Calculated properties

| formula | symmetry | case | method | result |
|---|---|---|---|---|
| Cs3AuO (cesium auride oxide) | Pm-3m | - | SevenNet-0 (machine-learned potential) | bulk elastic modulus 16 GPa |
| Ga1 Li1 O6 Sn2 | R3 | - | DFT-PBEsol | static dielectric constant κ 13.1 |
| C1 N2 Si1 | Pmn2_1 | biaxially strained by +3% in the (001) plane | DFT (r2SCAN) | atomic volume 9.2 Å3/atom |
| Fe2 Os1 P8 Ru1 | C2/m | - | DFT-PBEsol | computed energy gap 0.33 eV |
| Rh4 Ta3 V1 | I4/mmm | - | hybrid DFT (HSE06) | E_form -0.58 eV atom⁻¹ |
| V5Al | Cmmm | - | SevenNet-l3i5 (machine-learned potential) | atomic volume 13.7 Å3/atom |
| Bi4 Cd1 Sb4 Se1 | R3m | at the lattice parameters of CdIn4Sb4Se | DFT-PBEsol | density of states within about 0.2 eV of the Fermi energy 0.540 states/eV per atom |
| alpha-magnesium sesquicarbide | - | biaxially strained by -2.4% in the (001) plane | vdW-DF | computed minimum vertical band gap 2.942 eV |